DFT results

Q: What does transition-state theory on ωB97M-V//r2SCAN+rVV10 give for the reaction O-H* + HfCl4 → O-HfCl3* + HCl (first ligand exchange) on amorphous SiO2 with 4.1 OH per nm² (1.45 nm² cell) (remark: r2SCAN+rVV10 missed its lab check on barriers; one patch of a glass that a learned potential made; the products lie above the transition state; the reference surface relaxed to a lower form)?
A: The log10 of the rate constant in s⁻¹ from the adsorbed state at 100 °C is 4.3, the log10 of the rate constant in s⁻¹ from the adsorbed state at 200 °C is 6.0, the log10 of the rate constant in s⁻¹ from the adsorbed state at 300 °C is 7.2 and the log10 of the rate constant in s⁻¹ from the adsorbed state at 400 °C is 8.0.

Task: estimate the r2SCAN+rVV10 result for an M-phase (P21/c) HfO$_{2}$ (001) film with 8 layers of metal ions and vacuum on both sides (2 O replaced by 2 F apiece on each surface per 26 Å² cell) (remark: not checked against measurements).
Answer: cation layer 1 effective coordination number (layers numbered from the surface, mean of top and bottom) 6.5, cation layer 2 effective coordination number (layers numbered from the surface, mean of top and bottom) 6.8, cation layer 3 effective coordination number (layers numbered from the surface, mean of top and bottom) 6.8 and cation layer 4 effective coordination number (layers numbered from the surface, mean of top and bottom) 6.8